{"formula": "SrIn2", "sg": "P6_3/mmc, No. 194", "xc": "RPBE+D3", "DOS near EF (about ±0.2 eV) [states/eV per atom]": 0.137}
{"formula": "rhodium aluminide (RhAl)", "case": "(110) surface slab, thickness ≈ 8 Å", "xc": "PW91", "DOS near EF (about ±0.2 eV) [states/eV per atom]": 0.424}
{"formula": "alpha-elemental iron", "case": "(001) surface plane, d_slab = 11.2 Å", "xc": "AM05", "DOS near EF (about ±0.2 eV) [states/eV per atom]": 1.269, "spin polarization P close to the Fermi level [%]": -8.80, "max. atomic spin moment ms [Bohr magnetons]": 3.019}
{"formula": "TiW", "sg": "P2_1/m, No. 11", "case": "(001) surface plane, d_slab = 15.4 Å", "xc": "DFT-PBE", "DOS near EF (about ±0.2 eV) [states/eV per atom]": 1.319}